DFT results

* Rb3BP2 (space group Immm): HSE06 computed direct gap Eg^dir 2.58 eV